Mo (bcc) sigma-5 (210)[001] symmetric tilt boundary containing Rh, one segregated atom for every 0.89 nm² of boundary by RPBE (remark: only its sign in r2SCAN was checked against measurements; the fracture surfaces are metastable) => Rice-Wang ΔW_sep per solute, most favorable free-surface site on either side of the fracture (< 0 embrittling) -0.45 eV
zirconium impurity at the (11-21)[1-100] symmetric tilt boundary in hexagonal close-packed ruthenium, one segregated atom for every 0.84 nm² of boundary by RPBE (remark: only its sign in r2SCAN was checked against measurements) => Rice-Wang ΔW_sep per solute, most favorable free-surface site on either side of the fracture (< 0 embrittling) -1.21 eV